Simulation summary

Crystal; Space group; System; Theory; Remark; Result; experiment
Ba2GeO4; I4/mmm, #139; -; HSE06; -; "theoretical density 6.610 g/cm³; mean nearest-neighbour distance 2.146 Å; unit-cell edge length a 3.983 Å; c-axis length 13.03 Å; avg. NN distance at the Ge site (6 neighbors) 1.948 Å"; Ba2GeO4 (orthorhombic, Pnma): density 5.71 g/cm³
ordered FeSi0.25Ge0.75; Im-3m, #229; -; PET-OMat-S (machine-learned potential); -; "transverse wave speed cT in a polycrystalline solid 2.984 km/s; θD from elastic constants 439.9 K"; -
SnCaS2; P4/mmm, #123; +3% biaxial strain in the (001) plane, other dimensions held; r²SCAN; -; "total energy per atom referenced to zero strain 19.09 meV atom⁻¹; mean biaxial stress (tension positive) 3.916 GPa"; -
TiCo7; Fm-3m; on the lattice of TiRh7; PBEsol+DMFT; -; "max. long-lived d moment (PM state) 1.426 Bohr magnetons; highest instantaneous on-site magnetic moment of the d electrons 1.857 Bohr magnetons; quasiparticle mass enhancement factor m*/mb 3.821"; -
Rh2LaSiAs; I4mm, #107; -; AM05; -; average DOS within approximately ±0.2 eV of the Fermi level 0.557 states/eV per atom; -
RhLiRb2Br6; P-3m1, #164; -; PBEsol; -; volume per atom 29.3 A^3/atom; -
ordered GaP0.5Sb0.5; R3m, #160; +2.4% uniaxial strain along [0001], other dimensions held; r²SCAN; -; "mean nearest-neighbour distance 2.461 Å; d_min(Sb–first shell) 2.586 Å; maximum distance from Sb to its first-shell neighbors 2.699 Å"; -
ordered Ge0.25Si0.75; P3m1, #156; +2.4% biaxial strain in the (0001) plane, other dimensions held; PBEsol; -; calculated bandgap 0.29 eV; -
SnGe9; R3m; -; HSE06; -; ΔEf 0.03 eV/atom; -
AgAlSnTe4; I-4; -; BEEF-vdW; -; volume per atom 35.5 A^3/atom; -
CdZnZrLu; I4/mmm, #139; -; PET-MAD-S 1.6 (machine-learned potential); -; bulk modulus K 77 GPa; -
Sr2SiO4; Fddd, #70; -; r²SCAN+D3(BJ)-ATM; -; maximum zone-centre phonon frequency ω_max of the modelled cell 907.5 cm^-1; -
InMn; P6/mmm, #191; +2% uniaxial strain along [11-20]; PBEsol; -; volume per atom 19.0 A^3/atom; -
CuAu-ordered In0.5Ga0.5P; -; -; GFN1-xTB (tight binding); -; volume per atom 24.1 A^3/atom; -
PtPd5Fe2; I4/mmm, #139; -; EAM (force field); -; volume per atom 13.9 A^3/atom; -
CaAl2Te4; P4/nbm; +0.5% biaxial strain in the (001) plane; WC; -; volume per atom 30.5 A^3/atom; -
Cs4AuBr3; Cmmm; -; PET-OMat-S (machine-learned potential); -; ΔEf -1.52 eV/atom; -
Cu3PtHg2; P-3m1, #164; -; HSE06; -; ΔEf -0.05 eV/atom; -
ordered Hf0.5Ti0.5B2; P6/mmm, #191; -; r²SCAN; without LO-TO splitting; maximum zone-center phonon frequency (no LO-TO splitting) 863 cm^-1; -
Mn2BaSbAs; I4mm, #107; -; PBEsol; not the ground state; "unit-cell edge length a 3.912 Å; c-axis length 13.96 Å; theoretical density 6.902 g/cm³; mean nearest-neighbour distance 2.606 Å"; -
InCuTi2; P4/mmm, #123; -; PBEsol; -; "average DOS within approximately ±0.2 eV of the Fermi level 1.226 states/eV per atom; Fermi velocity averaged over the Fermi surface 2.884 10⁵ m/s; spin polarization P close to the Fermi level -3.95 %"; -
CdHgS2; I-42d; -; PBEsol; -; volume per atom 25.2 A^3/atom; -
Bi3AsTe6; R3m; -; r²SCAN-L; -; mh* (harmonic average over directions) 0.168 m_0; -
InMoO4; I41md, #109; -; LDA; -; magnetization M 0.05 Bohr magnetons per atom; -